Calculated properties

sinoite (Si<sub>2</sub>N<sub>2</sub>O), nitrogen–vacancy complex (N<sub>O</sub>–v<sub>O</sub>), charge +2, spin 1/2, about Cs symmetry, nucleus: Si with 4 N at 1.68 to 1.75 Å, 1.68 Å from the atom with the most spin, mean of 2 alike
functional: PBEsol on HSE06 geometries
remark: the isotropic part lacks core polarization
Si-29 contact hyperfine constant: 26.2 MHz
²⁹Si dipolar hyperfine coupling T (A∥ = a<sub>iso</sub> + 2T): -1.08 MHz